DFT results

Crystal & Symmetry & Case & Theory & Remark & Result \\
\hline
ScPdAg & I4mm & substitutional Pt on the Pd site (Pt_Pd), 1 in 9 & r²SCAN+rVV10 & doubtful: it includes the strain energy of another functional's geometry & energy of substitution -0.56 eV \\
CoGeO3 & C2/c & neutral O vacancy (site 2 of 3), 40-atom cell & GAM & doubtful & computed width of the largest electronic gap close to EF 0.474 eV \\
In3Se2 & Fdd2 & (100) surface, 6.1 Å film & DFT-PBEsol & - & work function Φ 4.67 eV \\
ScHfP2(10-10) surface & R-3m & 10.6 Å film & DFT-r2SCAN & - & ⟨dNN⟩ 2.534 Å; extent of the slab's atomic coordinates along the surface normal 9.692 Å; shortest interatomic distance 2.419 Å \\
PbHfO3(110) surface & C2/m & 11.2 Å film & DFT-r2SCAN & - & electron affinity 2.25 eV \\
In3BiTe(010) surface & P21/m & 9.4 Å film & TASK & - & computed band gap Eg 0.00 eV \\
MoCo8(001) surface & I4/mmm & 3.5 Å film & PET-OMat-S (machine-learned potential) & - & specific surface energy 2.65 J m⁻² \\
Zr2NiSi3 & Fmmm & neutral Zr vacancy (next to 2 Ni and 10 Si), 24-atom cell & DFT-HSE06 & - & density of states within about 0.4 eV of the Fermi energy 0.282 states/eV per atom \\
Hf2Ta2Se7Te & Pm & neutral Ta vacancy (site 2 of 2), 24-atom cell, from the pure elements & PET-OMAD-S (machine-learned potential) & doubtful: it includes the strain energy of another functional's geometry & E_f 3.06 eV \\
Cd6Te3S2Se & Cm & - & WC & doubtful: it includes the strain energy of another functional's geometry & formation energy from the elements -0.45 eV per atom \\
CsCuAs(010) surface & C2/m & 6.2 Å film & DFT (LDA) & - & density of states within about 0.2 eV of the Fermi energy 0.732 states/eV per atom \\
CaMgNi2In4 & Amm2 & substitutional Ba on the Ca site (Ba_Ca), 1 in 4 & DFT-r2SCAN & - & lattice parameter a 7.614 Å; b-axis lattice constant 4.305 Å; lattice parameter c 10.06 Å; average distance from the dopant site to its 13 nearest neighbors 3.335 Å; lattice volume change on a per-atom basis 2.223 % \\
BaSrMgAs2(010) surface & Cmc21 & 17.3 Å film & DFT-PBEsol & - & specific surface energy 0.69 J m⁻² \\
In5GaP2As4 & P3m1 & neutral As vacancy (V_As) (site 2 of 4), 48-atom cell & DFT-HSE06 & - & net spin magnetisation per cell 1 μ_B; highest spin moment of any atom 0.070 μ_B \\
Ti5Rh4Pt & P4/mmm & (110) surface, 8.2 Å film & DFT-HSE06 & - & density of states within about 0.2 eV of the Fermi energy 0.680 states/eV per atom \\
TaMo10(110) surface & C2/m & 8.3 Å film & DFT-HSE06 & - & work function Φ 4.04 eV \\
PtTe & R-3m & substitutional Cl on the Te site (Cl_Te), 1 in 14 & SG4 & doubtful: it includes the strain energy of another functional's geometry & energy of substitution 0.69 eV \\
Cd4AsSe2I & I-42m & neutral I-on-As antisite, 32-atom cell, from the pure elements & DFT-HSE06 & doubtful: it includes the strain energy of another functional's geometry & E_f 1.95 eV \\
A15 Nb3Si & - & substitutional Ca on the Nb site (Ca_Nb), 1 in 24 & DFT-PBEsol & - & energy of substitution 2.38 eV \\
WC-type MoN & - & - & N12 & - & density of states within about 0.4 eV of the Fermi energy 0.598 states/eV per atom \\
ScInAlN3 & P3m1 & neutral Al vacancy (V_Al) (site 1 of 2), 36-atom cell & DFT-PBEsol & doubtful: the moment doesn't fit the electron count, so bands are partly filled on this k-mesh & net spin magnetisation per cell 0.745 μ_B; highest spin moment of any atom 0.205 μ_B \\
TaCuZn2 & Cmmm & - & HSE12s+SOC & - & computed band gap Eg 0.00 eV \\
NaO3 & Imm2 & (100) surface, 9.3 Å film & DFT-r2SCAN & doubtful: the cells may differ in a second way, such as a distortion that only some of them made, so their differences needn't come from the stated change & density of states within about 0.2 eV of the Fermi energy 0.447 states/eV per atom \\
MgLaPt4Al2(11-20) surface & R-3m & 8.6 Å film & DFT-r2SCAN & - & ⟨dNN⟩ 2.605 Å; extent of the slab's atomic coordinates along the surface normal 7.331 Å; shortest interatomic distance 2.483 Å \\